Task: estimate the r²SCAN+D3(BJ)-ATM result for a monoclinic zirconium(IV) oxide(110) slab (d_slab = 10.9 Å).
Answer: E_vac − E_VBM 6.1 eV

Task: estimate the r²SCAN result for Pb substituting for Mn in MnAl12 (Im-3) (1 in 4).
Answer: lattice parameter a 7.518 angstrom, ⟨d⟩ from the doped site to its 12 NNs 2.950 angstrom and relative change in mean atomic volume 4.221 %

Task: estimate the HSEsol result for a Cd3 S2 Se1(010) slab (Cc) (d_slab = 10.9 Å).
Answer: calculated min. direct gap 2.180 eV

Task: estimate the HSE result for an Al2 Ga1 N2 P1(11-20) slab (P3m1) (d_slab = 5.0 Å).
Answer: calculated min. direct gap 1.824 eV

Task: estimate the B3PW91 result for Ba4Cu4TeSSe4 (P-1).
Answer: calculated energy gap 2.2 eV

Task: estimate the r²SCAN+SOC result for a Cu5 Sb1(010) slab (C2/m) (d_slab = 7.5 Å).
Answer: E_vac − EF 4.4 eV

Q: What does MACE-MPA-0 (machine-learned potential) give for La1 Sn4 Y3 (Cm)?
A: The formation energy from the elements is -0.8 eV atom⁻¹.

Q: What does r²SCAN give for O8 Sc1 Ta2 Y1 (P2)?
A: The average distance from Ta to its 6 nearest neighbors is 2.011 angstrom.